With DFT-r2SCAN, we obtain for TaPb2 in I4/mmm a largest atomic moment of 1.00 μB, a magnetisation of 0.18 T, a size of the spin polarisation at Fermi level of 34 % and a lead of parallel spins over the best other order of 80.8 meV per magnetic atom.
With DFT-r2SCAN, we obtain for La2AgAl3 in P6/mmm a largest atomic moment of 0.09 μB, a magnetisation of 0.03 T, a size of the spin polarisation at Fermi level of 7 % and a lead of parallel spins over the best other order of 5 meV per magnetic atom.
With DFT-r2SCAN, we obtain for Fe6Co2C in I4/mmm a largest atomic moment of 2.70 μB, a magnetisation of 2.26 T, a size of the spin polarisation at Fermi level of 13 % and a lead of parallel spins over the best other order of 158 meV per magnetic atom.
With DFT-r2SCAN, we obtain for Co2Ni2Zn in I4/mmm a largest atomic moment of 1.99 μB, a magnetisation of 0.00 T, a size of the spin polarisation at Fermi level of 0.0 % and a lead of parallel spins over the best other order of -8 meV per magnetic atom.
Calculations on Fe(OH)2Cl·H2O in P1 with r2SCAN+rVV10 yield a largest atomic moment of 3.90 μB, a magnetisation of 0.00 T and a lead of parallel spins over the best other order of -18 meV per magnetic atom.
With r2SCAN+U, we obtain for KVF4 in Cmcm a largest atomic moment of 1.50 μB, a magnetisation of 0.00 T and a lead of parallel spins over the best other order of -18 meV per magnetic atom.
Measurements on Na0.5CoO2 (alloy, Pmmn) find an ordered moment of 0.34 μB (for Co, Co1 site (larger moment), low temperature, neutron diffraction). With DFT-r2SCAN, we obtain for NaCo2O4 in Fd-3m a largest atomic moment of 0.36 μB, a magnetisation of 0.17 T, a size of the spin polarisation at Fermi level of 100 % and a lead of parallel spins over the best other order of 12 meV per magnetic atom.
With r2SCAN+rVV10, we obtain for Cu3O4 in P21/c a largest atomic moment of 0.22 μB, a magnetisation of 0.13 T, a size of the spin polarisation at Fermi level of 56 % and a lead of parallel spins over the best other order of 9.9 meV per magnetic atom.
Calculations on RbCo5In6 in P6/mmm with DFT-r2SCAN yield a largest atomic moment of 2.08 μB, a magnetisation of 0.40 T, a size of the spin polarisation at Fermi level of 16 % and a lead of parallel spins over the best other order of 9 meV per magnetic atom.
As measured, LaCrO3 (orthorhombic perovskite, Pnma) has an ordered moment of 2.5 μB (for Cr, neutron diffraction). With DFT-r2SCAN, we obtain for LaCrO3 in R-3c a largest atomic moment of 2.32 μB, a magnetisation of 0.00 T and a lead of parallel spins over the best other order of -85 meV per magnetic atom.
Calculations on CaRu3As2 in P6/mmm with r2SCAN+rVV10 (remark: the magnetic order is undecided) yield a largest atomic moment of 0.39 μB, a magnetisation of 0.14 T, a size of the spin polarisation at Fermi level of 33 % and a lead of parallel spins over the best other order of 2.5 meV per magnetic atom.
With DFT-r2SCAN, we obtain for CmBO3 in P-1 a largest atomic moment of 6.43 μB, a magnetisation of 0.00 T and a lead of parallel spins over the best other order of -8 meV per magnetic atom.
Calculations on Ti3Fe9Si4 in Pm-3m with DFT-r2SCAN yield a largest atomic moment of 2.92 μB, a magnetisation of 0.26 T, a size of the spin polarisation at Fermi level of 100 % and a lead of parallel spins over the best other order of 52 meV per magnetic atom.
With DFT-r2SCAN, we obtain for PrMgNi4H4 in Pmn21 (remark: 4f moments left out) a largest atomic moment of 0.35 μB, a magnetisation of 0.00 T, a size of the spin polarisation at Fermi level of 0.0 % and a lead of parallel spins over the best other order of -7 meV per magnetic atom.
With DFT-r2SCAN, we obtain for KCrO2 in Fd-3m a largest atomic moment of 2.54 μB, a magnetisation of 0.74 T and a lead of parallel spins over the best other order of 5 meV per magnetic atom.
With DFT-r2SCAN, we obtain for CrCoSb2 in P-3m1 a largest atomic moment of 3.18 μB, a magnetisation of 0.54 T, a size of the spin polarisation at Fermi level of 44 % and a lead of parallel spins over the best other order of 41 meV per magnetic atom.